Simulation summary

zirconium molybdenum silicide (Zr2Mo3Si4) (space group #14), neutral vacancy on the silicon sublattice (next to 5 Mo, 1 Si and 3 Zr), 36-atom supercell, elemental reference states; r2SCAN meta-GGA; E_f: 2.4 eV
lithium iron bromide (Li2FeBr4) (space group #65), neutral vacancy on the lithium sublattice, 28-atom supercell, elemental reference states; r2SCAN+rVV10; E_f: 2.6 eV
C2GePTi4 (space group #187), neutral phosphorus on the germanium site, 32-atom supercell, elemental reference states; DFT (PBEsol); E_f: -0.3 eV
lanthanum rhodium germanide (La5Rh2Ge) (space group #69), neutral lanthanum on the rhodium site, 32-atom supercell, elemental reference states; HSE06 hybrid DFT (remark: doubtful: it includes the strain energy of another functional's geometry); E_f: 3.3 eV
MgS5SeZn5 (space group #160), neutral zinc self-interstitial, 36-atom supercell, elemental reference states; MACE-MPA-0 (machine-learned potential); E_f: 2.5 eV
Ca-Mn-Pd compound Ca2MnPd9 (space group #123), neutral vacancy on the palladium sublattice (site 1 of 4), 24-atom supercell, elemental reference states; r2SCAN meta-GGA; E_f: 1.4 eV
Ni6Zn2Ge (space group P-62m), neutral Ni vacancy (13-fold site), 27-atom cell, from the pure elements; r2SCAN meta-GGA; E_f: 1.1 eV
Mn-Ni-Zn compound MnNi2Zn (space group #225), neutral nickel on the manganese site, 32-atom supercell, elemental reference states; SOGGA (remark: doubtful: it includes the strain energy of another functional's geometry); E_f: 0.2 eV
Sc2Ag3 (space group I4/mmm), neutral Sc-on-Ag antisite (next to 6 Ag and 8 Sc), 25-atom cell, Sc-rich; OFR2 (remark: doubtful: it includes the strain energy of another functional's geometry); E_f: 0.6 eV
Cu3ZnTe4 (space group P-43m), neutral Cu-on-Te antisite, 32-atom cell, from the pure elements; r2SCAN meta-GGA; E_f: 2.3 eV
hafnium titanium nitride (HfTi2N3) (space group #2), neutral hafnium on the titanium site (site 2 of 2), 24-atom supercell, elemental reference states; BEEF-vdW (remark: doubtful: it includes the strain energy of another functional's geometry); E_f: 0.2 eV
Pt-Ag-Sn compound Pt2AgSn4 (space group #166), neutral silver on the platinum site, 28-atom supercell, elemental reference states; SevenNet-0 (machine-learned potential); E_f: 1.5 eV